Simulation summary

Crystal  Space group  Theory  Remark  Mixing enthalpy with respect to P4/mmm Zn3CoN and P4/mmm MnZn3N [meV per atom]
MnZn6CoN2  I4/mmm  GGA-PBEsol  doubtful: the cell and its end members may not have kept one structure  -10.88